Calculated properties

At the r2SCAN+rVV10 with HSE06 band edges level, a Te-on-Ga antisite (Te_{Ga}) in tetragonal Ga₂TeSe₂ (space group I4₁md) (remark: further charges may be stable; From another starting structure this defect rearranged the whole cell, so a lower form exists, its energies are upper limits, and its levels may be wrong) shows a (0/-) thermodynamic transition level above the valence band edge of 1.14 eV, a (0/-) thermodynamic transition level below the conduction band edge of 1.38 eV, a (-/3-) thermodynamic transition level above the valence band edge of 1.79 eV and a (-/3-) thermodynamic transition level below the conduction band edge of 0.74 eV. According to HSE, the cubic Ga₃AlSb₄(210) surface (space group P4̄3m) (terminated by a half layer of Ga, with 2 Sb beneath, from the bulk band edges) has an ionization potential of 4.72 eV. According to r2SCAN with HSE06 band edges, a vacant Ag site (Va_{Ag}) in triclinic Ag₃Cu₃P₂S₈ (space group P1) (Wyck. 1a, frac. coords. 0 0 0, most defect-favoring growth limit) has a defect formation energy at the valence band maximum (q = 0) of 0.52 eV and a defect formation energy at the valence band maximum (q = -1) of 0.65 eV. At the r²SCAN level, a dilute solid solution of manganese in hexagonal BaNi₉As₅ (space group P6₃/mmc) (remark: it replaces Ni) shows a dissolution energy at saturation of 0.47 eV, a solute-induced volume change of 4.9 Å³ per solute atom and a magnetic moment m of the solute of 3.5 Bohr magnetons.